Computed values

RbAgSnCl6 [#149] / DFT (PBEsol) / isotropic shear modulus μ (Hill approximation) 4.50 GPa / VRH Young's modulus 12.23 GPa / elastic stiffness c11 27.02 GPa / elastic stiffness c12 17.58 GPa / elastic stiffness c13 10.00 GPa
ZnAlBTe4 [I-4] / DFT-LDA / isotropic shear modulus μ (Hill approximation) 23.81 GPa / VRH Young's modulus 60.81 GPa / elastic stiffness c11 69.47 GPa / elastic stiffness c12 21.79 GPa / elastic stiffness c13 40.82 GPa
Fe2CoPb [F-43m] / PET-OMat-S (machine-learned potential) / isotropic shear modulus μ (Hill approximation) 44.97 GPa / VRH Young's modulus 119.4 GPa / elastic stiffness c11 146.2 GPa / elastic stiffness c12 100.3 GPa / elastic stiffness c44 70.43 GPa / ν_VRH 0.328
LuTi2InC [P4/mmm] / PET-OMat-S (machine-learned potential) / isotropic shear modulus μ (Hill approximation) 84.95 GPa / VRH Young's modulus 206.0 GPa / elastic stiffness c11 261.0 GPa / elastic stiffness c12 73.94 GPa / elastic stiffness c13 41.50 GPa / elastic stiffness c33 243.4 GPa
Pt9Al2Sn [P-3m1] / PET-OMat-S (machine-learned potential) / isotropic shear modulus μ (Hill approximation) 71.63 GPa / VRH Young's modulus 192.2 GPa / elastic stiffness c11 308.6 GPa / elastic stiffness c12 154.4 GPa / elastic stiffness c13 142.1 GPa / elastic stiffness c33 326.0 GPa
ZrInSeS [#160] / MACE-MPA-0 (machine-learned potential) / isotropic shear modulus μ (Hill approximation) 11.91 GPa / VRH Young's modulus 30.99 GPa / elastic stiffness c11 80.24 GPa / elastic stiffness c12 24.60 GPa / elastic stiffness c13 7.40 GPa / elastic stiffness c33 29.24 GPa
B5N2P2As [#119] / DFT (PBEsol) / isotropic shear modulus μ (Hill approximation) 178.4 GPa / VRH Young's modulus 414.9 GPa / elastic stiffness c11 446.7 GPa / elastic stiffness c12 47.89 GPa / elastic stiffness c13 106.6 GPa / elastic stiffness c33 431.4 GPa
Ca3Y2ScPt6 [C2] / SevenNet-l3i5 (machine-learned potential) / isotropic shear modulus μ (Hill approximation) 24.99 GPa / VRH Young's modulus 68.70 GPa / frequency of the highest optical mode at Γ in the computed cell 202.8 cm-1 / mixing energy relative to CaYPt2 and CaScPt2 in the Amm2 structure -1.137 meV per atom / ν_VRH 0.375 / isotropic aggregate VP 3.627 km s⁻¹